According to RPBE on rescaled r²SCAN geometries, a free-standing wire, 0.45 nm across and running along [010], of Ru2Si in Pnma (5 atoms per unit cell, composition Ru3Si2) has a N(E_F) of 0.485 states/(eV atom).